Simulation summary

Task: estimate the PBEsol result for the Zr2O (11-20) surface in P-3m1 (6.5-Å-thick slab).
Answer: WF 3.03 eV

Task: estimate the HSE06 result for a (10-10)-cut slab of GaCo3Mg2 (with a thickness of about 8 Å, orientation given in the ordered crystal's own axes) (remark: doubtful).
Answer: WF 3.52 eV

Q: What does HSE06 give for a (110)-cut slab of PtRu3GeSi3 (thickness t ≈ 11 Å)?
A: The WF is 4.90 eV.

Q: What does r2SCAN give for the PtV4 (10-11) surface in R-3m (7.0-Å-thick slab)?
A: The WF is 3.41 eV.